DFT results

crystal; system; method; remark; result
V_Si near the interface of a pseudomorphic Si₀.₅Ge₀.₅ epilayer on Si(001); 4.9 Å deep in Si₀.₅Ge₀.₅ from interface 1, site coordinated by 2 Ge and 2 Si; TASK; "one site in one model; the same calculation in HSE06 missed its lab check"; "(0/-1) charge transition level above the VBM of Si₀.₅Ge₀.₅ 0.23 eV; (-1/-2) charge transition level above the VBM of Si₀.₅Ge₀.₅ 0.51 eV"
SiO₂/Si₀.₅Ge₀.₅(001) interface with the Si₀.₅Ge₀.₅ strained to Si; Si dangling bond (backed by two Si and one Ge, a model of the Pb1 centre) near the interface, d_int = 1.0 Å (in Si₀.₅Ge₀.₅, from interface #1); HSE06; "one site in one model; this method failed its lab check on Si and SiC"; "(0/-1) charge transition level above the VBM of Si₀.₅Ge₀.₅ 0.51 eV; distance below the Si₀.₅Ge₀.₅ CBM of the Fermi level at which charge states 0 and -1 have equal formation energy 0.23 eV; (0/-1) charge transition level above the a-SiO₂ VBM 4.50 eV; EC − Et (0/-1, a-SiO₂) 2.97 eV"